DFT results

Crystal, Symmetry, System, Theory, Remark, Result
periclase (magnesium oxide), -, "Sc dopant on a Mg site adjacent to a Sc dopant on a Mg site, charge-state-specific ground-state geometry", hybrid DFT (HSE06), the pair may not be bound; not checked against measurements, "(2+/+) thermodynamic transition level above the valence band edge 5.13 eV; linear pressure coefficient of ε(+2/+1) − E_VBM -6 meV/GPa; shift per unit pressure of the (+2/+1) trap depth measured from the conduction band edge, EC − ET 70 meV/GPa"
alpha-quartz SiO2, P3221, "Zr on Si's site next to a vacancy of Si, net spin 0 μB at charge -2 and 1 μB at charge -3, in a metastable form at charge -2", DD-r2SCAN, "it has rearranged away from the named sites; the same atoms are lower as another defect; a lower electronic state was found; one charge is never the lowest (negative U); an unsure charge correction; one vibration describes it poorly; such barriers missed their lab check, and real ones can be far lower", classical barrier for electron capture at charge state -2 (configuration-coordinate diagram) 0.03 eV; Marcus barrier for electron capture in charge state -2 0.00 eV
4H-SiC, P63mc, "P on Si's site next to vanadium (V, which isn't a vacancy) on Si's site, 4H polytype, charge 0, spin 1, on the quasi-cubic site of Si and the quasi-cubic site of Si, about C1 symmetry, nucleus: V with 4 C at 2.01 to 2.06 Å, part of the defect and with the most spin", hybrid DFT (HSE06), "transition-metal guests' couplings missed their lab check; the orbital term is left out, and may be large", Fermi contact contribution to the ⁵¹V hyperfine coupling -69.9 MHz; axial anisotropy (A∥ − A_iso)/2 of the ⁵¹V hyperfine tensor 7.72 MHz
HfZrO4, P21, "Re on Hf's site, an ordered alloy", DD-RSH-CAM, -, nearest-neighbor Re-O distance (charge state +3) 1.73 Å; off-centre displacement of the Re atom at charge +3 0.07 Å; nearest-neighbor Re-O distance (charge state +2) 1.81 Å; off-centre displacement of the Re atom at charge +2 0.04 Å; nearest-neighbor Re-O distance (charge state +1) 1.94 Å; off-centre displacement of the Re atom at charge +1 0.05 Å
hafnium, P63/mmc, Mn diffusing interstitially, PBEsol on r2SCAN geometries, not checked against measurements, dissolution energy of Mn at the rate-limiting saddle point (reference: bulk manganese) 1.95 eV
ScAl, Pm-3m, "free-standing 0.45 nm diameter [110] nanowire, 4 atoms per repeat, as Al2Sc2", DFT (r2SCAN), "magnetic here, unlike the bulk, perhaps spuriously; functionals differ widely on its moments", largest local magnetic moment on any atom 0.27 μB; lowest signed atom-resolved magnetic moment (positive along the largest moment) -0.27 μB; net total of the atom-resolved magnetic moments (4-atom cell) 0.00 μB
CH4 adsorbed on bare amorphous HfO2, -, "coverage 0.84 per nm², intact", r2SCAN+rVV10, "one small patch, and a learned potential made the glass", deformation energy of the substrate 0.05 eV; molecular deformation energy on adsorption 0.04 eV; adsorbate-surface interaction energy relative to the deformed fragments -0.55 eV; non-local dispersion part of the adsorption energy -0.16 eV; change in zero-point energy upon adsorption 0.05 eV; highest harmonic wavenumber of the adsorbate 3186 cm^-1
cubic cadmium telluride, -, "Ni dopant on a Cd site, total spin moment of 2 μB in the 0 charge state and 1 μB in the -1 charge state", HSE06 + one-dimensional multiphonon theory, "other routes probably dominate; depends on where the coupling is taken; such values missed their lab check badly, and real capture can be far faster", "electron capture cross section by direct multiphonon emission at 300 K for the defect in charge state 0 4.6e-23 cm²; electron capture cross section by direct multiphonon emission at 150 K for the defect in charge state 0 5.9e-24 cm²; electron capture cross section by direct multiphonon emission at 450 K for the defect in charge state 0 9.6e-23 cm²; direct multiphonon rate coefficient for electron capture at T = 300 K into the defect with initial charge q = 0 1.7e-15 cm³/s; apparent activation energy for thermally activated electron capture, from σn(T) near 300 K, capture at charge 0 0.06 eV"
rock-salt SrO supercell with 4 of its 16 Sr atoms replaced by Mg, -, "one special quasirandom structure, stress-free, space group P1", DFT (PBEsol), not checked against measurements, calculated bandgap 3.2 eV
an O vacancy near the interface of orthorhombic HfO2(100) on amorphous Al2O3, -, "1.0 Å into the amorphous Al2O3 from interface 2, at a site bonded to 2 Al + 1 Hf", TASK, one site in one model; the same calculation in HSE06 missed its lab check, CTL (+1/0) relative to the o-HfO2 VBM 3.40 eV
one Ca atom on a free-standing octahedral (1T) TiS2 monolayer missing one S atom from its upper face, -, at the site where it settles coming from above, r2SCAN+rVV10, this method missed its lab check, height above the mid-plane of the sheet 2.33 Å
SiBr2 adsorbed on Sc/Si-terminated ScSi(010) (axes c < a < b), -, -, rev-vdW-DF2, this method missed its lab check on binding energies, harmonic free energy of adsorption at 10 Pa and 200 °C -2.13 eV; harmonic free energy of adsorption at 10 Pa and 300 °C -1.88 eV; harmonic free energy of adsorption at 10 Pa and 400 °C -1.63 eV
Ba-doped antipolar orthorhombic Pbca Hf0.5Zr0.5O2 with 3.12% Ba on the cation sites and 1.56% charge-compensating O vacancies on the O sites, -, "εxx = εyy = 0% referred to the polar phase's (111) plane, this phase's own lowest-energy orientation, one SQS realization, Zr16Hf15BaO63", DFT-LDA, not checked against measurements, energy above the polar Pca2_1 film -14.6 meV per formula unit
indium nitride, P63mc, "WZ, [2-1-10] tension, other σij = 0", DFT (r2SCAN), -, effective elastic modulus of the slowest sound wave at tensile strain ε = 17.5% 14.6 GPa
"adsorbed AlH(CH3) on NiAl(110) (mixed Al/Ni termination, CH2CHCH2 precoverage 3.2 nm⁻²)", -, simulation cell of 0.94 nm² in the surface plane, optB88-vdW//rev-vdW-DF2, the same calculation in rev-vdW-DF2 missed its lab check on clean surfaces, ΔE_form with Al(s) and CH4(g) as reference states -0.68 eV; ΔE_ads relative to the clean surface (positive = weaker adsorption) -0.14 eV
SiH3Cl* → SiH3* + Cl* step on CoSi2(111) with Si termination and 3.4 EtCp per nm² preadsorbed, -, simulation cell of 1.49 nm² in the surface plane, optB88-vdW//rev-vdW-DF2, not checked against measurements; the layer rearranges into a lower form than its reference; the surface itself rearranges; the layer has a lower arrangement that the search missed, reaction energy with each species adsorbed separately -0.41 eV
"bare Ge(100)-p(2×2), buckled-dimer reconstruction", -, "reaction SiH3(NiPr2) → SiH3* + NiPr2* (dissociative adsorption), 1.28 nm² slab cell", rev-vdW-DF2//r2SCAN+rVV10, r2SCAN+rVV10 missed its lab check on barriers, "energy barrier measured from the adsorbed state 0.79 eV; ΔETS with reactants at infinite separation as reference 0.01 eV; reverse barrier height Eb,rev 0.76 eV; energetic span of the reaction path (largest rise from any state to a later one) 0.79 eV"
"near-interface V_O, amorphous Al2O3 on 1L WSe2", -, "5.8 Å from interface 1 in a-Al2O3, coordinated by 4 Al", r2SCAN+rVV10, one site in one model; a metastable level in HSE06; the same calculation in HSE06 missed its lab check, defect level (+1/0) above the valence band edge of monolayer WSe2 1.16 eV
cubic gallium phosphide, -, "Hf dopant on a Ga site, charge 0, spin 1/2, about D2 symmetry, nucleus: Ga with 4 P at 2.35 to 2.37 Å, 3.92 Å from the atom with the most spin, mean of 4 alike", hybrid DFT (HSE06), -, net unpaired spin inside the atomic Voronoi polyhedron 0.022 electrons; Ns↑ − Ns↓ in the atom's PAW sphere 0.014 electrons; local p-channel spin population (PAW-sphere projection) 0.011 electrons
Al3Hf, I4/mmm, "isolated 0.23 nm thick (112) slab, Al3Ti-type (D0₂₂), 1 atomic layer", PBEsol on rescaled r2SCAN geometries, the relaxation wasn't fully converged; functionals differ widely on its moments, Fermi-level DOS per atom 1.19 states/(eV atom)
alpha-alumina, -, "Ga dopant on an Al site adjacent to a Ga dopant on an Al site, charge +1, spin 1/2, about C1 symmetry, nucleus: Al with 6 O at 1.85 to 1.97 Å, 3.31 Å from the atom with the most spin", hybrid DFT (HSE06), the isotropic part lacks core polarization, principal ²⁷Al hyperfine coupling of smallest magnitude -6.57 MHz; intermediate-magnitude principal component of A(²⁷Al) -8.02 MHz; largest-magnitude principal value of the ²⁷Al hyperfine tensor -8.52 MHz
amorphous Ga-Zn oxide (Ga:Zn = 5:1), -, "O atom (bonded to 3 Ga and 1 Zn at 1.94 to 2.07 Å), defect-free, quenched sample 6", HSE06 on r2SCAN geometries, such values missed their lab check; a learned potential made the glass, C_Q(¹⁷O) -3.35 MHz
c-[C(O)CCH2CHCCCH2CH2]* + O* → c-[C(O)CCHCHCCCH2CH2]* + OH* on Ir(100), -, -, optB88-vdW//rev-vdW-DF2, the same calculation in rev-vdW-DF2 missed its lab check, activation barrier with respect to the separately adsorbed reactants 1.40 eV
amorphous Ga-Zn oxide (Ga:Zn = 1:5), -, "H atom (neighbours Zn at 1.65 Å (which has 3 O), Zn at 1.70 Å (3 O), Zn at 2.09 Å (2 O); nearest O at 2.63 and 2.64 Å) at an O vacancy holding one H (charge -1; as H on metal; the missing O was bonded to 4 Zn; nearest metals Zn at 1.6 Å, Zn at 1.8 Å, Zn at 2.1 Å, Zn at 2.3 Å and Zn at 3.1 Å)", DFT (r2SCAN), "such values missed their lab check, which had only other elements; a learned potential made the glass; it may ionize in a larger cell; metals trap two of the electrons, and in HSE06 such forms are almost never as stable as charge +1", nuclear quadrupole coupling constant C_Q of ²H 0.050 MHz; quadrupolar asymmetry 0.87
Rh(CH2CHCH2)(CO)2* → Rh(CH2CHCH)(CO)2* + H* on Rh(111) precovered with 7.9 CO/nm², -, simulation cell of 1.01 nm² in the surface plane, harmonic transition-state theory on rev-vdW-DF2, "this method missed its lab check on clean surfaces' barriers; the barrier may be too high, as the path starts above the reactants' lowest state; the layer rearranges into a higher form than its reference, and a lower one may exist; may be too fast, as any rise to the separated fragments isn't counted", log10 k_fwd (s⁻¹) at 200 °C 3.0; log10 k_fwd (s⁻¹) at 300 °C 4.8; log10 k_fwd (s⁻¹) at 400 °C 6.1; decadic logarithm of the reactive sticking coefficient at 300 °C in the absence of blocking by the layer 0.0
O vacancy near the interface of SiO2 on Si3N4 (model 2), -, "2.2 Å from interface 1 in a-SiO2, coordinated by 2 Si", TASK, one site in one model; one charge is only metastable; the same calculation in HSE06 missed its lab check, Fermi level above the amorphous Si3N4 VBM at which charge states +2 and +1 have equal formation energy -0.28 eV; Fermi level above the amorphous Si3N4 VBM at which charge states +2 and 0 have equal formation energy -0.47 eV; Fermi level above the amorphous Si3N4 VBM at which charge states +1 and 0 have equal formation energy -0.66 eV
single Ni atom adsorbed on W(110) at a biaxial strain of −3%, -, -, transition-state theory on RPBE with r2SCAN+rVV10's prefactor, not checked against measurements, hop frequency per pathway in the easiest direction at 25 °C 27000 s⁻¹; hop frequency per pathway in the easiest direction at 100 °C 960000 s⁻¹; hop frequency per pathway in the easiest direction at 250 °C 5.7e+07 s⁻¹; hop frequency per pathway in the easiest direction at 400 °C 5.4e+08 s⁻¹
transition state for the gas-phase protolysis reaction MoCl4 + CH3CH2OH → Mo(CH3CH2O)Cl3 + HCl, -, S = 1 pathway, ωB97X-D3(BJ), -, interatomic distance R(Mo-Cl) of the cleaving bond 2.60 Å; MBO of the breaking Mo–Cl bond 0.51; interatomic distance R(H-O) of the cleaving bond 1.32 Å; MBO of the breaking H–O bond 0.28; Mo-O distance (forming bond) 1.93 Å; forming-bond Mo-O Mayer BO 0.76
cobalt, P63/mmc, "ledge along [-12-10] on the (10-10)-oriented surface, one-layer step derived from non-reconstructed vicinal (20-21), 7.9 Å terraces capped by a narrowly spaced plane pair, energetically preferred edge termination at the PBEsol level, its lowest-coordination site being Co with 8 nearest neighbors", RPBE on rescaled PBEsol geometries, the same calculation in r2SCAN+rVV10 missed its lab check, energy to form one repeat length of step edge 269 meV; ledge energy per unit length 107.1 meV/Å
"Hf0.5Zr0.5O2, tetragonal, S.G. P42/nmc, cation sites 9.38% La and 9.38% V", -, "no applied stress, one SQS realization with cell contents Hf13Zr13La3V3O64", DFT-LDA, "not checked against measurements; the tetragonal cell is distorted, and is tetragonal only on average", calculated bandgap (counting any defect levels) 2.2 eV
Al2O3/As-terminated In0.5Ga0.5As(001), -, "Ga atom (bonded to 1 O at 1.82 Å and 3 As at 2.50 to 2.61 Å; bonded to the added O; 2.5 Å into the In0.5Ga0.5As from the interface) at an As dangling bond (backed by one As, one Ga and one In) with O in place of the As (charge -2; 1.6 Å into the In0.5Ga0.5As from the interface) in a stack", hybrid DFT (HSE06), one small model of the interface; the alloy is an ordered stand-in; includes a wider rearrangement of the stack, ground-state Ga partial charge from intrinsic atomic orbitals 0.43 e
bare AlN(10-10), -, "C atom (bonded to 3 H and C; C-C 1.53 Å; one of 3 alike) of intact adsorbed SiH3(NiPr2), coverage 1.08 per nm²", r2SCAN ΔSCF on r2SCAN+rVV10 geometries, "not checked against measurements; at best metastable, as a reacted form is lower", chemical shift ΔEb of the carbon 1s binding energy relative to carbon bonded to 3 hydrogen atoms and to carbon in SiH3(NiPr2) vapour 0.38 eV; C 1s BE shift due to initial-state effects (ref. C bound to 3 H and C in SiH3(NiPr2) vapour) 1.49 eV; C 1s BE shift due to final-state effects (ref. C bound to 3 H and C in SiH3(NiPr2) vapour) -1.11 eV